At the rev-vdW-DF2 level, ScHCp2 adsorbed on Al/Sc-terminated Al3Sc(111) shows a shortest adsorbate-to-substrate Sc–Al bond distance of 2.81 angstrom, a shortest adsorbate-to-substrate C–Sc bond distance of 2.52 angstrom, a shortest adsorbate-to-substrate H–Al bond distance of 1.86 angstrom, a shortest adsorbate-to-substrate H–Sc bond distance of 2.14 angstrom, a largest Sc-C bond length inside the adsorbate of 2.73 angstrom and a length of the C–C bond in the adsorbed state of 1.42 angstrom.